Calculated properties

Formula; Symmetry; Method; Compression modulus [GPa]
Ba2Ta2O7; Cmcm; r2SCAN; 109
Sc2Sn3Br12; No. 161; r2SCAN+rVV10; 20
Si2As2H7; No. 2; r2SCAN; 4
Nd3MgAlS7; No. 173; r2SCAN; 62
Ni15Zn12Al2As2; No. 10; r2SCAN; 161
La3Sc2Al3O12; Ia-3d; r2SCAN; 158
NaCaSnON; No. 160; r2SCAN+rVV10; 66
Mg3V2O8 (magnesium orthovanadate); No. 64; PBEsol; 114